DFT results

At the DFT-HSE06 level, YTlSSe (P-6m2) (-1.2% [0001] uniaxial strain) shows a wavenumber of the lowest-lying optical phonon at the Brillouin zone centre (negative if imaginary) of 33.13 cm-1.
According to DFT-HSE06, TiPd4 (I4/m) (constrained to the CrPd4 lattice) has a wavenumber of the lowest-lying optical phonon at the Brillouin zone centre (negative if imaginary) of 105.7 cm-1.